With DFT-r2SCAN, we obtain for Ti2Ru2In in P4/mbm a mass per unit volume of 8.392 g/cm3, a ⟨d_NN⟩ of 2.660 angstrom, a lattice parameter a of 7.335 angstrom, a length of lattice vector c of 3.036 angstrom and an avg. NN distance at the Ru site (11 neighbors) of 2.770 angstrom.
With DFT-r2SCAN, we obtain for orthorhombic Fe2MgO3 in #71 a mass per unit volume of 5.349 g/cm3, a ⟨d_NN⟩ of 2.084 angstrom, a lattice parameter a of 2.967 angstrom, a cell parameter along the b axis of 4.199 angstrom, a length of lattice vector c of 9.171 angstrom and an avg. NN distance at the Fe site (4 neighbors) of 2.129 angstrom.
Calculations on tetragonal SnIn4Au3 in #99 with DFT-r2SCAN yield a mass per unit volume of 10.73 g/cm3, a ⟨d_NN⟩ of 3.016 angstrom, a lattice parameter a of 3.559 angstrom, a length of lattice vector c of 14.28 angstrom and an average Au-site bond length (first coordination sphere) of 3.072 angstrom.
With rVV10, we obtain for monoclinic C4MnNSe5 in #15 a mass per unit volume of 3.171 g/cm3, a ⟨d_NN⟩ of 1.703 angstrom, a lattice parameter a of 12.59 angstrom, a cell parameter along the b axis of 7.029 angstrom, a length of lattice vector c of 12.16 angstrom and a conventional unit-cell parameter β of 94.62 °.
Calculations on triclinic AuPd3Lu in #1 (P1 ordering, 39% unlike pairs) with DFT-r2SCAN yield a mass per unit volume of 13.48 g/cm3, a ⟨d_NN⟩ of 2.810 angstrom, a lattice parameter a of 4.985 angstrom, a cell parameter along the b axis of 5.007 angstrom and a length of lattice vector c of 7.638 angstrom.
Experiment gives Ni5Si2 (hexagonal, P321) a density of 7.58 g/cm³. With DFT-r2SCAN, we obtain for Ni5Si2 in C2/c a mass per unit volume of 7.657 g/cm3, a ⟨d_NN⟩ of 2.273 angstrom, a lattice parameter a of 11.02 angstrom, a cell parameter along the b axis of 5.661 angstrom, a length of lattice vector c of 4.863 angstrom and a conventional unit-cell parameter β of 90.01 °.
With DFT-HSE06, we obtain for Ba3MgTa2Se9 in P-3m1 a mass per unit volume of 6.131 g/cm3, a ⟨d_NN⟩ of 2.719 angstrom, a lattice parameter a of 7.236 angstrom, a length of lattice vector c of 9.011 angstrom and an avg. NN distance at the Se site (2 neighbors) of 2.576 angstrom.
Calculations on rhombohedral SrGeBr6 in #166 with DFT-r2SCAN yield a mass per unit volume of 3.573 g/cm3, a ⟨d_NN⟩ of 2.578 angstrom, a lattice parameter a of 11.69 angstrom, a length of lattice vector c of 7.530 angstrom and an average Br-site bond length (first coordination sphere) of 2.505 angstrom.